DFT results

C14 MgCo2 (space group P63/mmc) by DFT-r2SCAN -> density 5.96 g/cm³, cohesive energy 3.70 eV/atom, states at Fermi level 0.782 per eV per atom
NaTl3Se4 (space group No. 97) by DFT-r2SCAN -> density 7.08 g/cm³, energy above competing phases 16 meV/atom, cohesive energy 2.70 eV/atom
BaPt4Ge4 (space group No. 137), no spin by DFT-r2SCAN -> density 11.54 g/cm³, cohesive energy 5.09 eV/atom, states at Fermi level 0.41 per eV per atom
Rb3Mn2Cl7 (space group No. 139) by DFT-PBE -> density 2.99 g/cm³, energy above competing phases 7 meV/atom, cohesive energy 3.27 eV/atom; vs experiment: density 3.06 g/cm³ (Sr3Ti2O7 type, X-ray density)
Ba3In3Ge20 (space group No. 131) by DFT-r2SCAN -> density 5.44 g/cm³, energy above competing phases 38 meV/atom, cohesive energy 3.69 eV/atom, states at Fermi level 0.39 per eV per atom
Pd3AsSe5 (space group No. 157) by DFT-r2SCAN -> density 7.30 g/cm³, energy above competing phases 57 meV/atom, cohesive energy 3.38 eV/atom, states at Fermi level 0.24 per eV per atom
AgBi6S9 (space group No. 12) by r2SCAN+rVV10 -> density 6.81 g/cm³, energy above competing phases 49 meV/atom, cohesive energy 3.26 eV/atom, states at Fermi level 0.23 per eV per atom
cubic perovskite KNiF3 by DFT-r2SCAN -> density 3.99 g/cm³, energy above competing phases -24 meV/atom, cohesive energy 4.27 eV/atom; vs experiment: density 3.986 g/cm³ (cubic perovskite, 298 K, X-ray density)